Simulation summary

Calculations on a Si-centred dangling bond with mixed Si₂Ge back-bonding near SiO<sub>2</sub> on Si-strained Si<sub>0.5</sub>Ge<sub>0.5</sub>(001) (0.8 Å into the Si0.5Ge0.5 from interface 2, total charge 0, reaction: Si-H + NH3 → Si-NH2 + H2) with HISS (remark: one path at one site in one model; may include a change elsewhere in the stack; not checked against measurements) yield an initial-state energy relative to the isolated neutral passivated site and gas-phase NH<sub>3</sub> of 0.90 eV, an E<sub>TS</sub> − [E(neutral passivated site) + E(NH<sub>3</sub>, gas)] of 1.92 eV and a relative energy of the final state (zero = neutral passivated site alone + NH<sub>3</sub> gas) of 0.88 eV.